DFT results

Task: estimate the r2SCAN, harmonic result for Zn₄InGaO₇ (P6₃/mmc, no. 194).
Answer: one-dimensional root-mean-square displacement of indium at 298 K from r2SCAN 0.069 angstrom

Task: estimate the r2SCAN, harmonic result for YInS₃ (P2₁2₁2₁, no. 19) (element: In).
Answer: one-dimensional root-mean-square displacement of indium at 298 K from r2SCAN 0.1007 angstrom

Q: What does r2SCAN+rVV10, harmonic give for LaInS3 (Pnma) (element: In)?
A: The one-dimensional root-mean-square displacement of indium at 298 K from r2SCAN is 0.09 angstrom.

Q: What does r2SCAN, harmonic give for Hg₂In₂S (R-3m, no. 166)?
A: The one-dimensional root-mean-square displacement of indium at 298 K from r2SCAN is 0.1485 angstrom.